When selenium replacing tellurium in LaBiTe (P4/nmm, no. 129) (1 in 8) is calculated with PET-OMAD-S (machine-learned potential), the substitution energy is -0.72 eV.
We ran PET-OMat-S (machine-learned potential) on the (110) surface of CaPdBi (F-43m) (9.5 Å film) and found that its E_surf is 0.61 J/m2.